compound  symmetry  system  theory  result
La6Al2O  Fm-3m  +1.5% uniaxial strain along [110]  r2SCAN+SOC  calculated band gap 0.00 eV
ordered FrBr0.75I0.25  Cmmm  -  GGA-PBEsol  GH 4.95 GPa; Young's modulus (Voigt–Reuss–Hill average) 13.00 GPa; Poisson's ratio from the Hill-averaged bulk and shear moduli 0.313; longitudinal wave speed cL in a polycrystal 1.897 km s⁻¹; polycrystalline transverse sound velocity 0.990 km s⁻¹
Na6Al2AsP3  Cm  -  PET-OMAD-S+D3(BJ) (machine-learned potential)  bulk modulus K 27 GPa
IrPdGe4  P4/mmm  -  HSE  calculated band gap 0.00 eV
Ag3In3Te5Se  Cm  -  PET-OMAD-S (machine-learned potential)  bulk modulus K 57 GPa
Hf3VCN2  I4mm  -  HSE  density of states N(E) averaged over approximately EF ± 0.2 eV 0.349 states/eV per atom
Ga2Al2N3Sb  Cmm2  -  PET-OMat-S (machine-learned potential)  formation energy from the elements -0.24 eV atom⁻¹
Mg3RhCu2  P-3m1  -  rSCAN  formation energy from the elements -0.23 eV atom⁻¹